First-principles data

When YNi<sub>2</sub>Ga<sub>5</sub> (Immm, No. 71) is calculated with PBEsol, the bulk modulus is 109 GPa. We ran r²SCAN on MnFeCo<sub>2</sub> (P4/mmm, No. 123) and found that its bulk modulus is 205 GPa. We ran r2SCAN+U on V<sub>2</sub>P<sub>3</sub>O<sub>10</sub> (P2<sub>1</sub>/m, No. 11) and found that its bulk modulus is 123 GPa. When FePdSb6 (Pn-3) is calculated with r²SCAN, the bulk modulus is 89 GPa. We ran r²SCAN on Pd<sub>9</sub>Te<sub>4</sub> (P2<sub>1</sub>/c, No. 14) and found that its bulk modulus is 108 GPa. When BaLaZnRuO6 (P1) is calculated with r²SCAN, the bulk modulus is 151 GPa. When K<sub>2</sub>MoO<sub>4</sub> (C2/m, No. 12) is calculated with r²SCAN, the bulk modulus is 33 GPa. When Na2UO4 (Pbam) is calculated with r²SCAN, the bulk modulus is 65 GPa. We ran r²SCAN on Fe<sub>2</sub>Co<sub>2</sub>Al (I4/mmm, No. 139) and found that its bulk modulus is 190 GPa. We ran r²SCAN on La<sub>4</sub>Ni<sub>3</sub>Rh (Pmm2, No. 25) and found that its bulk modulus is 61 GPa. We ran r2SCAN+rVV10 on Y2SiTe (I41/amd) and found that its bulk modulus is 66 GPa. We ran LDA on Sc<sub>8</sub>ZrN<sub>6</sub> (R-3, No. 148) and found that its bulk modulus is 141 GPa. We ran r2SCAN+rVV10 on dolomite-type SrSn(BO<sub>3</sub>)<sub>2</sub> (R-3, No. 148) and found that its bulk modulus is 122 GPa. We ran r²SCAN on La<sub>3</sub>Ru<sub>2</sub>B<sub>2</sub>N<sub>3</sub> (I4/mmm, No. 139) and found that its bulk modulus is 167 GPa. When AgCuInGaTe<sub>4</sub> (I-4, No. 82) is calculated with r2SCAN+rVV10, the bulk modulus is 51 GPa. When ScAl<sub>2</sub> (Cmmm, No. 65) is calculated with r²SCAN, the bulk modulus is 86 GPa.